Calculated properties

formula & space group & method & result \\
\hline
MnP$_{2}$ (manganese diphosphide) & Pnnm & r²SCAN+rVV10 & theoretical density 4.82 g/cm^3; cohesive energy 3.95 eV per atom; density of states at the Fermi level 0.271 per eV per atom \\
ZrCoPd$_{2}$ & P3m1 & r2SCAN & theoretical density 9.99 g/cm^3; decomposition energy ΔE$_{d}$ (compound minus competing phases) 95 meV/atom; cohesive energy 5.19 eV per atom; density of states at the Fermi level 0.30 per eV per atom \\
NaMoSi$_{2}$O$_{6}$ & P-1 & r2SCAN & theoretical density 4.12 g/cm^3; cohesive energy 5.89 eV per atom \\
zircon-type lutetium phosphate & I4$_{1}$/amd & AFQMC on the volume (against r²SCAN) & ΔV/V (AFQMC − DFT) 1.1 % \\